First-principles data

aminated m-HfO2(001) carrying 3.8 μ2-NH2 and 3.8 μ2-OH per nm², band of the symmetric N-H stretch of weakly hydrogen-bonded NH2 bonded to two Hf (one mode per cell) at the reacting site after the step N-H* + MoO2Cl2 → N-MoO2Cl* + HCl, supercell cross-section 1.1 nm² by DFT-PBEsol (remark: the product may have lower forms) -> average interatomic distance in the bonds that stretch 1.028 Å
monoclinic ZrO2, pair made of O-site Cl and Zr-site Ge (Cl(O)–Ge(Zr)), charge 0, spin 1/2, on the O site with 3 Zr at a mean 2.09 Å, about C1 symmetry, nucleus: O with 1 Ge at 1.82 Å and 2 Zr at 2.06 to 2.17 Å, 1.82 Å from the atom with the most spin by hybrid DFT (HSE06) (remark: this charge is never the stable one) -> isotropic ¹⁷O HFCC -33.0 MHz, anisotropic part b of the ¹⁷O hyperfine interaction (A∥ = a_iso + 2b) -8.54 MHz, ¹⁷O CQ -4.05 MHz, η_EFG 0.30, Voronoi spin population of the atom 0.050 electrons, atomic s spin population ρs (PAW sphere) 0.004 electrons